Calculated properties

monoclinic VB3(001) (No. 12), film thickness 11.0 Å / HSE / work function: 4.4 eV